Cs4AgI3 (space group Cmmm), at 2 GPa | AM05 | calculated Eg^dir: 2.406 eV
Na3InI2Cl4 (space group P-1, No. 2) | DD-r2SCANH | calculated Eg^dir: 4.704 eV
Hf3N4 (space group R-3m, No. 166) | LDA | calculated Eg^dir: 1.470 eV; vs measured: Hf3N4 (cubic (c-Hf3N4), I-43d): band gap = 1.8 eV
InGa2AlP4 (space group I-4, No. 82) | DD-RSH-CAM | calculated Eg^dir: 2.399 eV
Ca2Mg2AsS2Cl (space group Imm2, No. 44) | HSE06 | calculated Eg^dir: 2.816 eV
HgGa4Sb4Te (space group R3m), +1% uniaxial strain along [11-20] | r²SCAN (remark: doubtful: the gap is so narrow that the bands may be crossed or inverted) | calculated Eg^dir: 0.094 eV
Cs3RbI4 (space group Cmmm, No. 65) | r²SCAN | calculated Eg^dir: 4.442 eV
zircon-type ScAsO4 (space group I41/amd) | r²SCAN | calculated Eg^dir: 4.542 eV